DFT results

The point defect N_{O} in hexagonal La2O3 (net magnetization 1 μB (q = +2), 0 μB (q = +1)) was studied in HISS (remark: one charge is never the lowest (negative U); such values missed their lab check), where its vertical emission energy for radiative electron capture at charge state +2 equals 1.92 eV and its vertical photoionisation energy for electron release from charge state +1 equals 4.59 eV.
Within HISS, Na on C's site in C (Fd-3m) (net spin 1 μB at charge -2 and 0 μB at charge -3) (remark: an unsure charge correction; such values missed their lab check) is found to have a vertical emission energy for radiative electron capture at charge state -2 of 0.59 eV, a vertical photoionisation energy for electron release from charge state -3 of 0.90 eV, a vertical emission energy for recombination of a valence band hole with the defect in charge state -3 of 5.12 eV and a vertical valence-band-to-defect transition energy, initial charge -2 of 5.42 eV.
The point defect Au_{Ti} in rutile TiO2 (P4_2/mnm) (magnetic moment 1 μB in charge state 0 and 0 μB in charge state -1, metastable configuration in charge states 0 and -1) was studied in DD-r²SCAN (remark: one charge is never the lowest (negative U); depends on the cell's size; the host also self-traps holes; a lower state was found; such values missed their lab check), where its vertical emission energy for recombination of a valence band hole with the defect in charge state -1 equals 0.90 eV and its vertical valence-band-to-defect transition energy, initial charge 0 equals 2.56 eV.
The Lu_{Hf}–Lu_{Hf} center in baddeleyite-type HfO2 (total magnetization (μB): 1 for q = -1, 0 for q = -2, metastable minimum for q = -1) was studied in DFT-HSE06 (remark: one charge is never the lowest (negative U); the pair isn't bound at some charges; such energies were too low in their lab check), where its vertical emission energy for radiative electron capture at charge state -1 equals 3.77 eV.
The Vac_{C}–H_{i} center in 4H-SiC (h configuration on the C sublattice, M(q = +3) = 0 μ_B, M(q = +2) = 1 μ_B, with the q = +3 state metastable) was studied in DFT-r2SCAN (remark: one charge is never the lowest (negative U); such energies were too low in their lab check), where its vertical emission energy for radiative electron capture at charge state +3 equals 1.46 eV and its vertical valence-band-to-defect transition energy, initial charge +3 equals 1.15 eV.
C on O's site next to a vacancy of O in beta-Ga2O3 (C2/m) (on the O site with 3 Ga neighbours at a mean 1.91 Å and the O site with 4 Ga neighbours at a mean 2.01 Å, net spin 0 μB at charge +2 and 1 μB at charge +1, in a metastable form at charge +2) was studied in DFT-HSE06 (remark: one charge is never the lowest (negative U); the host also self-traps holes; such energies were too low in their lab check), where its vertical emission energy for recombination of a valence band hole with the defect in charge state +1 equals 0.87 eV and its vertical valence-band-to-defect transition energy, initial charge +2 equals 2.74 eV.
The point defect Se_{O} in bixbyite In2O3 (net magnetization 0 μB (q = +2), 1 μB (q = +1)) was studied in DD-r²SCAN (remark: one charge is never the lowest (negative U); the host also self-traps holes; such values missed their lab check), where its vertical emission energy for recombination of a valence band hole with the defect in charge state +1 equals 0.44 eV.
The Al_{Ga}–Vac_{Zn} center in Ga1 In1 O4 Zn1 (P2/m) (cation-ordered cell, M = 0 μB at charge 0, M = 1 μB at charge -1, metastable structure in charge state 0) was studied in DFT-HSE06 (remark: one charge is never the lowest (negative U); may be a broken-symmetry spin state; such energies were too low in their lab check), where its vertical emission energy for radiative electron capture at charge state 0 equals 1.06 eV, its vertical photoionisation energy for electron release from charge state -1 equals 2.93 eV, its vertical emission energy for recombination of a valence band hole with the defect in charge state -1 equals 0.09 eV and its vertical valence-band-to-defect transition energy, initial charge 0 equals 1.96 eV.
The point defect Fe_{Zr} in m-ZrO2 (net magnetization 6 μB (q = +2), 5 μB (q = +1)) was studied in DD-r²SCAN (remark: such values missed their lab check), where its vertical emission energy for radiative electron capture at charge state +2 equals 3.92 eV.
Within DD-r²SCAN, N on O's site in HfZrO4 (Pc) (on the O site with 2 Hf + 2 Zr neighbours at a mean 2.19 Å, net spin 0 μB at charge +5 and 1 μB at charge +4, in a metastable form at charge +5) (remark: it has rearranged away from the named sites; a lower electronic state was found; one charge is never the lowest (negative U); an unsure charge correction; a lower structure may be missing; such values missed their lab check) is found to have a vertical emission energy for radiative electron capture at charge state +5 of 4.34 eV.
The point defect Vac_{Al} in Al1 As1 (net magnetization 3 μB (q = 0), 2 μB (q = -1)) was studied in DFT-r2SCAN (remark: the spin is unsure; such energies were too low in their lab check), where its vertical emission energy for radiative electron capture at charge state 0 equals 1.07 eV, its vertical photoionisation energy for electron release from charge state -1 equals 1.46 eV, its vertical emission energy for recombination of a valence band hole with the defect in charge state -1 equals 0.34 eV and its vertical valence-band-to-defect transition energy, initial charge 0 equals 0.74 eV.
Within HISS, O on As's site next to a vacancy of Ga in zinc-blende GaAs (F-43m) (net spin 2 μB at charge 0 and 1 μB at charge -1) (remark: such values missed their lab check) is found to have a vertical emission energy for radiative electron capture at charge state 0 of 1.08 eV, a vertical photoionisation energy for electron release from charge state -1 of 1.58 eV, a vertical emission energy for recombination of a valence band hole with the defect in charge state -1 of 0.15 eV and a vertical valence-band-to-defect transition energy, initial charge 0 of 0.64 eV.